{"formula": "VMg6CaO8", "sg": "#123", "case": "point defect v_Mg⁰ (site 2 of 3), 32-atom supercell", "xc": "r²SCAN", "remark": "doubtful: the cell's symmetry or starting geometry may have kept it from a lower structure", "mean radial displacement of the defect's first coordination shell (positive outward) [angstrom]": 0.186, "maximum host-atom displacement [angstrom]": 0.276}
{"formula": "Pb4AsI5", "sg": "#2", "case": "point defect Pb_I⁰ (site 1 of 3), 30-atom supercell", "xc": "r²SCAN", "mean radial displacement of the defect's first coordination shell (positive outward) [angstrom]": -0.100, "maximum host-atom displacement [angstrom]": 0.158}
{"formula": "CrTiMn2Te6", "sg": "#146", "case": "point defect Te_Mn⁰ (next to 6 Te and 1 Ti), 30-atom supercell", "xc": "r²SCAN", "mean radial displacement of the defect's first coordination shell (positive outward) [angstrom]": 0.176, "maximum host-atom displacement [angstrom]": 0.281}
{"formula": "FeTlS2", "sg": "#12", "case": "point defect V_Fe⁰, 32-atom supercell", "xc": "r²SCAN", "remark": "doubtful", "mean radial displacement of the defect's first coordination shell (positive outward) [angstrom]": 0.162, "maximum host-atom displacement [angstrom]": 0.286}